First-principles data

compound & system & method & remark & result \\
\hline
amorphous In-Zn oxide (In:Zn = 5:1) & O atom (bonded to 4 In; 3.26 Å from the defect) at an O vacancy (charge +2; the missing O was bonded to 4 In; nearest metals In at 2.1 Å, In at 2.2 Å, In at 2.3 Å, In at 2.3 Å and In at 3.4 Å) & HSE06 on r2SCAN geometries & such values missed their lab check; a learned potential made the glass; includes a lasting rearrangement of the glass & ¹⁷O QCC (C_Q) 1.99 MHz \\
interstitial H in amorphous In-Ga-Zn oxide (In:Ga:Zn = 4:2:3) & mean over O sites bonded to 2 Ga + 1 Zn & DFT-r2SCAN & a learned potential made the glass; not checked against measurements & energy relative to the mean O site, charge state +1 -0.04 eV \\